Computed values

scalar-relativistic r2SCAN gives the helium–zinc neutral-atom pair in isolation (lowest electronic state found) a highest occupied orbital eigenvalue εH at 0.25 Å of -4.21 eV, a highest occupied orbital eigenvalue εH at 0.3 Å of -4.17 eV, a highest occupied orbital eigenvalue εH at 0.35 Å of -4.13 eV, a highest occupied orbital eigenvalue εH at 0.4 Å of -4.09 eV, a highest occupied orbital eigenvalue εH at 0.45 Å of -4.02 eV and a highest occupied orbital eigenvalue εH at 0.5 Å of -3.93 eV.
scalar-relativistic r2SCAN predicts that an isolated pair of neutral Ne and Ga atoms (lowest electronic state found) has a highest occupied orbital eigenvalue εH at 2.8 Å of -3.14 eV.
scalar-relativistic r2SCAN gives the cadmium–cesium neutral-atom pair in isolation (lowest electronic state found) a highest occupied orbital eigenvalue εH at 2.4 Å of -1.93 eV, a highest occupied orbital eigenvalue εH at 2.6 Å of -1.81 eV, a highest occupied orbital eigenvalue εH at 2.8 Å of -1.72 eV, a highest occupied orbital eigenvalue εH at 3 Å of -2.20 eV, a highest occupied orbital eigenvalue εH at 3.25 Å of -2.22 eV and a highest occupied orbital eigenvalue εH at 3.5 Å of -2.25 eV.
scalar-relativistic r2SCAN predicts that the cobalt–yttrium neutral-atom pair in isolation (lowest electronic state found) has a highest occupied orbital eigenvalue εH at 2 Å of -3.21 eV.
scalar-relativistic r2SCAN predicts that the titanium–hafnium neutral-atom pair in isolation (lowest electronic state found) has a highest occupied orbital eigenvalue εH at 0.3 Å of -5.53 eV, a highest occupied orbital eigenvalue εH at 0.35 Å of -6.42 eV, a highest occupied orbital eigenvalue εH at 0.4 Å of -6.16 eV, a highest occupied orbital eigenvalue εH at 0.45 Å of -6.06 eV, a highest occupied orbital eigenvalue εH at 0.5 Å of -5.91 eV and a highest occupied orbital eigenvalue εH at 0.6 Å of -5.68 eV.
scalar-relativistic r2SCAN predicts that an isolated pair of neutral Al and Rh atoms (lowest electronic state found) has a highest occupied orbital eigenvalue εH at 1.8 Å of -3.72 eV and a highest occupied orbital eigenvalue εH at 2 Å of -3.69 eV.
scalar-relativistic r2SCAN gives an isolated pair of neutral S and Au atoms (lowest electronic state found) a highest occupied orbital eigenvalue εH at 1.3 Å of -5.25 eV, a highest occupied orbital eigenvalue εH at 1.4 Å of -5.22 eV, a highest occupied orbital eigenvalue εH at 1.5 Å of -5.24 eV, a highest occupied orbital eigenvalue εH at 1.6 Å of -5.30 eV, a highest occupied orbital eigenvalue εH at 1.8 Å of -5.46 eV and a highest occupied orbital eigenvalue εH at 2 Å of -5.62 eV.
scalar-relativistic r2SCAN gives the copper–technetium neutral-atom pair in isolation (lowest electronic state found) a highest occupied orbital eigenvalue εH at 2.2 Å of -4.06 eV.
scalar-relativistic r2SCAN predicts that the zinc–indium neutral-atom pair in isolation (lowest electronic state found) has a highest occupied orbital eigenvalue εH at 0.7 Å of -5.48 eV, a highest occupied orbital eigenvalue εH at 0.8 Å of -6.15 eV, a highest occupied orbital eigenvalue εH at 0.9 Å of -5.86 eV, a highest occupied orbital eigenvalue εH at 1 Å of -5.07 eV, a highest occupied orbital eigenvalue εH at 1.1 Å of -5.62 eV and a highest occupied orbital eigenvalue εH at 1.2 Å of -5.43 eV.
scalar-relativistic r2SCAN predicts that the hydrogen–tellurium neutral-atom pair in isolation (lowest electronic state found) has a highest occupied orbital eigenvalue εH at 0.25 Å of -6.67 eV, a highest occupied orbital eigenvalue εH at 0.3 Å of -6.59 eV, a highest occupied orbital eigenvalue εH at 0.35 Å of -6.57 eV, a highest occupied orbital eigenvalue εH at 0.4 Å of -6.57 eV, a highest occupied orbital eigenvalue εH at 0.45 Å of -6.57 eV and a highest occupied orbital eigenvalue εH at 0.5 Å of -6.54 eV.
scalar-relativistic r2SCAN gives an isolated pair of neutral H and Pd atoms (lowest electronic state found) a highest occupied orbital eigenvalue εH at 1.2 Å of -5.21 eV and a highest occupied orbital eigenvalue εH at 1.3 Å of -5.27 eV.
scalar-relativistic r2SCAN gives the cobalt–tantalum neutral-atom pair in isolation (lowest electronic state found) a highest occupied orbital eigenvalue εH at 1.3 Å of -3.62 eV, a highest occupied orbital eigenvalue εH at 1.4 Å of -3.66 eV, a highest occupied orbital eigenvalue εH at 1.5 Å of -3.70 eV, a highest occupied orbital eigenvalue εH at 1.6 Å of -3.75 eV, a highest occupied orbital eigenvalue εH at 1.8 Å of -3.85 eV and a highest occupied orbital eigenvalue εH at 2 Å of -3.90 eV.
scalar-relativistic r2SCAN predicts that the rhodium–lead neutral-atom pair in isolation (lowest electronic state found) has a highest occupied orbital eigenvalue εH at 0.4 Å of -5.16 eV, a highest occupied orbital eigenvalue εH at 0.45 Å of -4.65 eV, a highest occupied orbital eigenvalue εH at 0.5 Å of -5.15 eV, a highest occupied orbital eigenvalue εH at 0.6 Å of -3.49 eV, a highest occupied orbital eigenvalue εH at 0.7 Å of -2.40 eV and a highest occupied orbital eigenvalue εH at 0.8 Å of -3.23 eV.
scalar-relativistic r2SCAN predicts that an isolated pair of neutral As and Mo atoms (lowest electronic state found) has a highest occupied orbital eigenvalue εH at 1.3 Å of -3.80 eV, a highest occupied orbital eigenvalue εH at 1.4 Å of -3.85 eV, a highest occupied orbital eigenvalue εH at 1.5 Å of -4.22 eV, a highest occupied orbital eigenvalue εH at 1.6 Å of -4.50 eV, a highest occupied orbital eigenvalue εH at 1.8 Å of -4.88 eV and a highest occupied orbital eigenvalue εH at 2 Å of -5.12 eV.
scalar-relativistic r2SCAN gives an isolated pair of neutral In and Ba atoms (lowest electronic state found) a highest occupied orbital eigenvalue εH at 0.8 Å of -3.32 eV, a highest occupied orbital eigenvalue εH at 0.9 Å of -2.71 eV, a highest occupied orbital eigenvalue εH at 1 Å of -2.54 eV, a highest occupied orbital eigenvalue εH at 1.1 Å of -2.81 eV, a highest occupied orbital eigenvalue εH at 1.2 Å of -2.94 eV and a highest occupied orbital eigenvalue εH at 1.3 Å of -2.98 eV.
scalar-relativistic r2SCAN gives the arsenic–iridium neutral-atom pair in isolation (lowest electronic state found) a highest occupied orbital eigenvalue εH at 0.35 Å of -3.86 eV, a highest occupied orbital eigenvalue εH at 0.4 Å of -4.08 eV, a highest occupied orbital eigenvalue εH at 0.45 Å of -4.38 eV, a highest occupied orbital eigenvalue εH at 0.5 Å of -4.34 eV, a highest occupied orbital eigenvalue εH at 0.6 Å of -4.15 eV and a highest occupied orbital eigenvalue εH at 0.7 Å of -4.38 eV.
scalar-relativistic r2SCAN gives the krypton–cadmium neutral-atom pair in isolation (lowest electronic state found) a highest occupied orbital eigenvalue εH at 1.3 Å of -3.60 eV, a highest occupied orbital eigenvalue εH at 1.4 Å of -3.64 eV, a highest occupied orbital eigenvalue εH at 1.5 Å of -3.69 eV, a highest occupied orbital eigenvalue εH at 1.6 Å of -3.76 eV, a highest occupied orbital eigenvalue εH at 1.8 Å of -3.95 eV and a highest occupied orbital eigenvalue εH at 2 Å of -4.19 eV.
scalar-relativistic r2SCAN gives the molybdenum–bismuth neutral-atom pair in isolation (lowest electronic state found) a highest occupied orbital eigenvalue εH at 0.9 Å of -4.13 eV, a highest occupied orbital eigenvalue εH at 1 Å of -4.19 eV, a highest occupied orbital eigenvalue εH at 1.1 Å of -4.17 eV, a highest occupied orbital eigenvalue εH at 1.2 Å of -4.11 eV, a highest occupied orbital eigenvalue εH at 1.3 Å of -4.08 eV and a highest occupied orbital eigenvalue εH at 1.4 Å of -3.55 eV.
scalar-relativistic r2SCAN predicts that an isolated pair of neutral Ag and Pb atoms (lowest electronic state found) has a highest occupied orbital eigenvalue εH at 0.9 Å of -6.42 eV, a highest occupied orbital eigenvalue εH at 1 Å of -6.77 eV, a highest occupied orbital eigenvalue εH at 1.1 Å of -5.84 eV, a highest occupied orbital eigenvalue εH at 1.2 Å of -4.75 eV, a highest occupied orbital eigenvalue εH at 1.3 Å of -4.94 eV and a highest occupied orbital eigenvalue εH at 1.4 Å of -5.20 eV.
scalar-relativistic r2SCAN predicts that the chlorine–silver neutral-atom pair in isolation (lowest electronic state found) has a highest occupied orbital eigenvalue εH at 0.6 Å of -3.08 eV, a highest occupied orbital eigenvalue εH at 0.7 Å of -3.91 eV, a highest occupied orbital eigenvalue εH at 0.8 Å of -5.78 eV, a highest occupied orbital eigenvalue εH at 0.9 Å of -6.44 eV, a highest occupied orbital eigenvalue εH at 1 Å of -6.78 eV and a highest occupied orbital eigenvalue εH at 1.1 Å of -6.93 eV.
scalar-relativistic r2SCAN gives the copper–ruthenium neutral-atom pair in isolation (lowest electronic state found) a highest occupied orbital eigenvalue εH at 2.2 Å of -4.06 eV.
scalar-relativistic r2SCAN predicts that the sodium–tantalum neutral-atom pair in isolation (lowest electronic state found) has a highest occupied orbital eigenvalue εH at 0.6 Å of -3.58 eV, a highest occupied orbital eigenvalue εH at 0.7 Å of -4.37 eV, a highest occupied orbital eigenvalue εH at 0.8 Å of -4.82 eV, a highest occupied orbital eigenvalue εH at 0.9 Å of -3.86 eV, a highest occupied orbital eigenvalue εH at 1 Å of -3.18 eV and a highest occupied orbital eigenvalue εH at 1.1 Å of -2.77 eV.
scalar-relativistic r2SCAN gives the manganese–platinum neutral-atom pair in isolation (lowest electronic state found) a highest occupied orbital eigenvalue εH at 0.3 Å of -5.61 eV, a highest occupied orbital eigenvalue εH at 0.35 Å of -6.04 eV, a highest occupied orbital eigenvalue εH at 0.4 Å of -4.39 eV, a highest occupied orbital eigenvalue εH at 0.45 Å of -4.37 eV, a highest occupied orbital eigenvalue εH at 0.5 Å of -4.16 eV and a highest occupied orbital eigenvalue εH at 0.6 Å of -4.34 eV.
scalar-relativistic r2SCAN gives the helium–zirconium neutral-atom pair in isolation (lowest electronic state found) a highest occupied orbital eigenvalue εH at 1.3 Å of -2.97 eV, a highest occupied orbital eigenvalue εH at 1.4 Å of -3.03 eV, a highest occupied orbital eigenvalue εH at 1.5 Å of -3.09 eV, a highest occupied orbital eigenvalue εH at 1.6 Å of -3.13 eV, a highest occupied orbital eigenvalue εH at 1.8 Å of -3.18 eV and a highest occupied orbital eigenvalue εH at 2 Å of -3.21 eV.
scalar-relativistic r2SCAN gives the boron–tantalum neutral-atom pair in isolation (lowest electronic state found) a highest occupied orbital eigenvalue εH at 0.15 Å of -5.04 eV, a highest occupied orbital eigenvalue εH at 0.2 Å of -4.57 eV, a highest occupied orbital eigenvalue εH at 0.25 Å of -5.81 eV, a highest occupied orbital eigenvalue εH at 0.3 Å of -6.04 eV, a highest occupied orbital eigenvalue εH at 0.35 Å of -5.93 eV and a highest occupied orbital eigenvalue εH at 0.4 Å of -5.01 eV.
scalar-relativistic r2SCAN gives the argon–krypton neutral-atom pair in isolation (lowest electronic state found) a highest occupied orbital eigenvalue εH at 3 Å of -9.16 eV, a highest occupied orbital eigenvalue εH at 3.25 Å of -9.41 eV and a highest occupied orbital eigenvalue εH at 3.5 Å of -9.54 eV.
scalar-relativistic r2SCAN predicts that the lithium–lutetium neutral-atom pair in isolation (lowest electronic state found) has a highest occupied orbital eigenvalue εH at 0.9 Å of -4.32 eV, a highest occupied orbital eigenvalue εH at 1 Å of -4.30 eV, a highest occupied orbital eigenvalue εH at 1.1 Å of -4.24 eV, a highest occupied orbital eigenvalue εH at 1.2 Å of -4.20 eV, a highest occupied orbital eigenvalue εH at 1.3 Å of -4.19 eV and a highest occupied orbital eigenvalue εH at 1.4 Å of -4.19 eV.
scalar-relativistic r2SCAN gives the nitrogen–strontium neutral-atom pair in isolation (lowest electronic state found) a highest occupied orbital eigenvalue εH at 1 Å of -2.46 eV, a highest occupied orbital eigenvalue εH at 1.1 Å of -2.39 eV, a highest occupied orbital eigenvalue εH at 1.2 Å of -2.59 eV, a highest occupied orbital eigenvalue εH at 1.3 Å of -2.87 eV, a highest occupied orbital eigenvalue εH at 1.4 Å of -3.13 eV and a highest occupied orbital eigenvalue εH at 1.5 Å of -3.41 eV.
scalar-relativistic r2SCAN predicts that the chlorine–chromium neutral-atom pair in isolation (lowest electronic state found) has a highest occupied orbital eigenvalue εH at 1.8 Å of -4.65 eV and a highest occupied orbital eigenvalue εH at 2 Å of -5.01 eV.
scalar-relativistic r2SCAN predicts that the cadmium–indium neutral-atom pair in isolation (lowest electronic state found) has a highest occupied orbital eigenvalue εH at 0.35 Å of -5.14 eV, a highest occupied orbital eigenvalue εH at 0.4 Å of -3.91 eV, a highest occupied orbital eigenvalue εH at 0.45 Å of -4.37 eV, a highest occupied orbital eigenvalue εH at 0.5 Å of -5.57 eV, a highest occupied orbital eigenvalue εH at 0.6 Å of -4.19 eV and a highest occupied orbital eigenvalue εH at 0.7 Å of -3.25 eV.
scalar-relativistic r2SCAN gives an isolated pair of neutral He and Au atoms (lowest electronic state found) a highest occupied orbital eigenvalue εH at 0.35 Å of -3.18 eV, a highest occupied orbital eigenvalue εH at 0.4 Å of -3.24 eV, a highest occupied orbital eigenvalue εH at 0.45 Å of -3.30 eV, a highest occupied orbital eigenvalue εH at 0.5 Å of -3.34 eV, a highest occupied orbital eigenvalue εH at 0.6 Å of -3.42 eV and a highest occupied orbital eigenvalue εH at 0.7 Å of -3.53 eV.
scalar-relativistic r2SCAN gives the yttrium–barium neutral-atom pair in isolation (lowest electronic state found) a highest occupied orbital eigenvalue εH at 2.4 Å of -2.65 eV, a highest occupied orbital eigenvalue εH at 2.6 Å of -2.69 eV and a highest occupied orbital eigenvalue εH at 2.8 Å of -2.58 eV.